Simulation summary

crystal & system & functional & lowest harmonic vibrational frequency [1/cm] \\
\hline
gaseous Si4O4Cl8 (SMILES Cl[Si]1(Cl)O[Si](Cl)(Cl)O[Si](Cl)(Cl)O[Si](Cl)(Cl)O1) & from the crystal with space group P-1, 1 formula unit per primitive cell & rev-vdW-DF2 & 2 \\